First-principles data

| Compound | Space group | Functional | Result | experimental value |
|---|---|---|---|---|
| CaTi₄N₆ | Cmcm, orthorhombic | r²SCAN | energy offset between the first and second valence bands 0.01 eV | - |
| Sn₂SiS₄ | P2₁/c, monoclinic | r2SCAN+rVV10 | computed Eg^dir 2.13 eV; computed Eg^SOC 2.07 eV | band gap 2.0 eV (monoclinic) |
| CaAgGa2 | Cmcm | r²SCAN | D(EF) 0.28 per eV per atom | - |
| Ta₃Nb₄Zn | P4/mmm, tetragonal | r²SCAN | imaginary part of the interband dielectric function at 0.5 eV 99; imaginary part of the interband dielectric function at 0.75 eV 59; imaginary part of the interband dielectric function at 1 eV 43; imaginary part of the interband dielectric function at 1.25 eV 35; imaginary part of the interband dielectric function at 1.5 eV 27; imaginary part of the interband dielectric function at 2 eV 21 | - |
| MgAg₅Ga₂ | I4/mmm, tetragonal | r²SCAN | unscreened Drude plasma energy 7.93 eV; smallest principal Drude plasma energy ħω_p 7.73 eV; lowest plasmon energy 9.28 eV; localized surface plasmon resonance quality factor −ε1/ε2 at 633 nm 3.0; fraction of incident sunlight absorbed by an opaque specimen 17 %; visible transmittance T_vis at a film thickness of 10 nm 39 % | - |
| AuGe₃Te₄ | Imm2, orthorhombic | r2SCAN+rVV10 | volume-normalised absorption cross-section of a small spherical particle in water over 400–700 nm 7.9 μm²/μm³; volume-normalised absorption cross-section of a small spherical particle in water over 700–1350 nm 2.0 μm²/μm³ | - |
| Y₂ZnIn₃ | Pmm2, orthorhombic | r²SCAN | volume per atom 23.9 Å³ per atom | - |
| Lu₁₁Y₅O₂₄ | C2, monoclinic | r²SCAN | energy offset between the first and second valence bands 0.01 eV | - |
| Ac₃O₄I | P4/mmm, tetragonal | r²SCAN | effective mass of electrons in the (001) plane 0.29 mₑ; electron effective mass along c 1.2 mₑ | - |
| Hf₃AlB₄ | Pmmm, orthorhombic | r²SCAN | electron occupation of the 5d subshell per hafnium atom 3.1; Hf 5d-band center vs. EF (occupied states) -3.60 eV; electron occupation of the 3p subshell per aluminum atom 2.1; Al 3p-band center vs. EF (occupied states) -3.90 eV; electron occupation of the 2p subshell per boron atom 2.5; B 2p-band center vs. EF (occupied states) -4.85 eV | - |
| Ta₄V₂C₃S₃ | C2/c, monoclinic | r²SCAN | net magnetic moment μ 0.00 μ_B/atom | - |
| Ba₂SrAlGe₂ | Ibam, orthorhombic | r²SCAN | worst-axis ρ0λ 183 ×10⁻¹⁶ Ω m²; degree of transport spin polarisation 82 % | - |
| Hf₂TiNi₂Pd₂P₄ | Pm, monoclinic | r²SCAN | Bader volume averaged over Hf sites 12.5 Å³; Bader volume averaged over Ti sites 10.1 Å³; Bader volume averaged over Ni sites 11.7 Å³; Bader volume averaged over Pd sites 17.0 Å³; Bader volume averaged over P sites 18.3 Å³ | - |
| Li₃TiV₂O₆ | P1̄, triclinic | r2SCAN+U | conduction-band effective mass 2.10 mₑ | - |
| HfCu₂Au₈ | C2/m, monoclinic | r²SCAN | volume per atom 16.7 Å³ per atom | - |
| TaAgAl₂ | P4/mmm, tetragonal | r²SCAN | ħω_p 4.85 eV; rms Fermi velocity ⟨v_F²⟩^(1/2) 7.80 ×10⁵ m/s; resistivity–mean free path product (ρλ) 18.0 ×10⁻¹⁶ Ω m²; smallest intraband plasma frequency 4.68 eV; maximum Drude plasma frequency 5.18 eV; ρ × λ (best axis) 15.3 ×10⁻¹⁶ Ω m² | - |
| LiEuAsS₃ | P2₁/c, monoclinic | r²SCAN | electron occupation of the 3p subshell per sulfur atom 4.7; S 3p-band center vs. EF (occupied states) -4.03 eV | - |
| K2NaCu2Br6 | C2/m | r2SCAN+rVV10 | net magnetic moment μ 0.09 μ_B/atom | - |
| Ag₂Zn₉Ga | P4/mmm, tetragonal | r²SCAN | reflectance at 450 nm 80 %; reflectance at 550 nm 82 %; reflectance at 633 nm 90 %; reflectance at 650 nm 90 % | - |
| Sr₂IrSn₆ | Amm2, orthorhombic | r²SCAN | imaginary part of the interband dielectric function at 0.5 eV 43; imaginary part of the interband dielectric function at 0.75 eV 39; imaginary part of the interband dielectric function at 1 eV 32; imaginary part of the interband dielectric function at 1.25 eV 22; imaginary part of the interband dielectric function at 1.5 eV 17; imaginary part of the interband dielectric function at 2 eV 14 | - |
| inverse spinel copper ferrite | Imma, orthorhombic | r2SCAN+U | C11 322 GPa; C12 122 GPa; C13 140 GPa; C22 321 GPa; C23 136 GPa; C33 213 GPa | - |
| MgScAlS₄ | Imma, orthorhombic | r²SCAN | electron m* (∥ a) 0.39 mₑ; conduction-band effective mass along b 0.50 mₑ; electron effective mass along c 0.57 mₑ | - |
| BaAl₂Sb₂ | R3̄m, rhombohedral | r2SCAN+rVV10 | Ba 5d contribution to N(EF) in states per eV per Ba atom 0.069; Al 3p contribution to N(EF) in states per eV per Al atom 0.007; Sb 5s contribution to N(EF) in states per eV per Sb atom 0.003; Sb 5p contribution to N(EF) in states per eV per Sb atom 0.016 | - |
| Rb2SrUTe4 | P2/m | r2SCAN+rVV10 | conduction-band effective mass along b 1.7 mₑ; effective mass of electrons at an angle of 7° to the crystallographic a axis 4.1 mₑ; me* at 7° from the ab-plane normal 24 mₑ | - |